Computed values

Task: estimate the MACE-MPA-0 (machine-learned potential) result for As9SeS5 in Cm (remark: doubtful: it includes the strain energy of another functional's geometry).
Answer: energy of mixing from As3Se2 and As3S2 in the R-3m structure -2.276 meV/atom